Simulation summary

Mg$_{3}$Mn$_{2}$Te$_{5}$ (Imm2) by r²SCAN -> maximum local magnetic moment 4.40 Bohr magnetons, volume magnetization μ$_{0M}$ 0.00 T, energy of the lowest non-ferromagnetic order relative to the ferromagnetic state -50 meV per magnetic atom
KSc2Zr2C3F2 (R-3m) by r2SCAN+rVV10 -> modulus of rigidity 71 GPa, Young's modulus (Y) 178 GPa
Zn$_{2}$Pd$_{2}$W$_{3}$MoS$_{16}$ (Cmm2), gap: G0W0, wavelength: 589, thickness: 500 by G0W0@r2SCAN -> calculated G0W0 band gap to which the spectrum is shifted 2.25 eV
K5Mo3O11(OH) (P-1) by r²SCAN -> formation energy per atom -2.16 eV/atom
Ga$_{3}$AsTe$_{3}$ (R3m) by a search for surface states (r2SCAN+rVV10) -> calculated portion of the bandgap spanned by surface states 0.00 eV, calculated in-gap extent of occupied surface states above the bulk VBM 0.00 eV, calculated in-gap extent of unoccupied surface states below the bulk CBM 0.00 eV
Lu$_{2}$Ti$_{2}$N$_{3}$ (R$\bar{3}$m) by r²SCAN -> calculated VBM–CBM gap 0.00 eV
Ti$_{5}$RuSb$_{2}$ (I4/mcm) by r²SCAN -> D$_{calc}$ 6.74 g/cm³, E$_{hull}$ (compound itself excluded from the hull) 116 meV atom⁻¹, cohesive energy E$_{c}$ 4.86 eV/atom, total density of states (TDOS) at E$_{F}$ 1.02 per eV per atom
Pb$_{4}$MgSe$_{5}$ (C2/m) by HSE06 -> calculated minimum direct band gap 1.26 eV, calculated band-gap energy (incl. SOC) 0.51 eV
MnCH$_{3}$PO$_{3}$·H$_{2}$O (Pmn2$_{1}$) by r2SCAN+U+rVV10 -> calculated minimum direct band gap 4.13 eV
Sr8Bi8O19 (P21/m) by r2SCANh -> calculated band-gap energy (incl. SOC) 1.89 eV, D$_{calc}$ 6.53 g/cm³, E$_{hull}$ (compound itself excluded from the hull) 15 meV atom⁻¹
GaNb2O5 (P21/m) by r²SCAN -> V/N 15.9 Å^3/atom
Hg$_{10}$GeTcSe$_{4}$S$_{8}$ (P1) by HSE06 -> calculated VBM–CBM gap 0.61 eV